GaAl3PSb3 (R3m); PET-MAD-S 1.6 (machine-learned potential); single-crystal elastic constant C44 27.53 GPa; isotropic Poisson ratio (VRH) 0.265; empirically predicted hardness H_V 4.522 GPa; polycrystalline longitudinal elastic wave velocity v_l 4.738 km/s; polycrystalline shear wave velocity 2.678 km/s; θ_D from elastic constants 294.9 K
Ti3CuAl2 (P3m1); EAM (force field); single-crystal elastic constant C44 18.91 GPa; isotropic Poisson ratio (VRH) 0.354
Sn4GeSe5 (R-3m); DFT-PBEsol; single-crystal elastic constant C44 54.23 GPa; isotropic Poisson ratio (VRH) 0.255; polycrystalline longitudinal elastic wave velocity v_l 4.074 km/s; polycrystalline shear wave velocity 2.336 km/s; θ_D from elastic constants 263.1 K
Ca3CuAg2 (P4/mmm); PET-MAD-S 1.6 (machine-learned potential); single-crystal elastic constant C44 21.04 GPa; isotropic Poisson ratio (VRH) 0.315; polycrystalline longitudinal elastic wave velocity v_l 3.828 km/s; polycrystalline shear wave velocity 1.990 km/s; θ_D from elastic constants 230.1 K
CdB2GeO6 (R-3); PET-OMat-S (machine-learned potential); single-crystal elastic constant C44 40.86 GPa; isotropic Poisson ratio (VRH) 0.303; polycrystalline longitudinal elastic wave velocity v_l 6.754 km/s; polycrystalline shear wave velocity 3.587 km/s; θ_D from elastic constants 551.7 K
Fe7NiN2 (I4/mmm); PET-OMat-S (machine-learned potential); single-crystal elastic constant C44 47.67 GPa; isotropic Poisson ratio (VRH) 0.331; polycrystalline longitudinal elastic wave velocity v_l 5.566 km/s; polycrystalline shear wave velocity 2.797 km/s; θ_D from elastic constants 423.3 K
RbLiCdTe2 (I-4m2); PET-OMAD-S (machine-learned potential); single-crystal elastic constant C44 7.28 GPa; isotropic Poisson ratio (VRH) 0.278; polycrystalline longitudinal elastic wave velocity v_l 2.614 km/s; polycrystalline shear wave velocity 1.451 km/s; θ_D from elastic constants 152.9 K
ScZrZnCd (I4/mmm); PET-MAD-S 1.6 (machine-learned potential); single-crystal elastic constant C44 56.59 GPa; isotropic Poisson ratio (VRH) 0.350; polycrystalline longitudinal elastic wave velocity v_l 4.286 km/s; polycrystalline shear wave velocity 2.056 km/s; θ_D from elastic constants 252.7 K